formula, case, theory, remark, ¹⁷O NMR quadrupolar coupling parameter C_Q [MHz]
underdense amorphous InGaZnO4 of density 5.53 g/cm³, "O atom (bonded to 3 In and 1 Ga at 1.84 to 2.35 Å), defect-free, quenched sample 3", LAK on r²SCAN geometries, such values missed their lab check; a learned potential made the glass, -3.43